When a surface Al atom (bonded to 3 O, and to C of the adsorbate; 0.1 Å below the adsorbate-free surface's top heavy atom) beside reacted InMe3 (split into C2H6In (on O) and CH3 (on Al)) on bare amorphous Al2O3 (coverage 0.90 per nm²) is calculated with HSE06 ΔSCF on r²SCAN+rVV10 geometries (remark: its lab check passed, but had no case like this; one small patch, and a learned potential made the glass; other products may be lower), the XPS chemical shift of Al 2p3/2 from the substrate component is -0.93 eV.
We ran HSE06 ΔSCF on r²SCAN+rVV10 geometries on a surface Al atom (bonded to 3 N, and to C of the adsorbate; level with the adsorbate-free surface's top heavy atom; one of 2 alike) beside adsorbed RuCp2 (with a ligand detached from its metal) on bare AlN(10-10) (coverage 1.08 per nm²) (remark: its lab check passed, but had no case like this; partly dissociated, with a bond stretched by over 18%) and found that its XPS chemical shift of Al 2p3/2 from the substrate component is 0.44 eV.